crystal	symmetry	case	method	remark	aluminum-27 nuclear quadrupole coupling eQV_zz/h [MHz]
alpha-alumina	R-3c	aluminum-site vacancy (V_Al), charge +2, spin 3/2, about C1 symmetry, nucleus: Al with 6 O at 1.82 to 2.00 Å, 3.49 Å from the atom with the most spin	PBEsol on HSE06 geometries	a lower, rearranged state exists; the state is in doubt; the sign means little, as η is near 1	-3.38
wurtzite AlN	P63mc	vacancy of N, charge +2, spin 1/2, about C3v symmetry, nucleus: Al with 4 N at 1.87 to 1.92 Å, 2.97 Å from the atom with the most spin, mean of 6 alike	PBEsol on HSE06 geometries	the sign means little, as η is near 1	3.10